Simulation summary

Q: What does MS2 give for SbNO (I2_12_12_1)?
A: The m_e* is 0.47 m₀.

Task: estimate the PET-MAD-S 1.6 (machine-learned potential) result for TiWAlC (P-6m2) (remark: without LO-TO splitting).
Answer: highest phonon wavenumber at q = 0 (without LO–TO splitting) 643 1/cm

Q: What does DD-r2SCANH give for C11H20N2O3 (P1)?
A: The theoretical electronic band gap is 8.7 eV.

Task: estimate the GW (G0W0@PBEsol) result for Ag6Si2O7 (silver pyrosilicate) (P2/c) (+3% uniaxial strain along [010]).
Answer: theoretical E_g^dir 1.409 eV and median optical transition energy 6.878 eV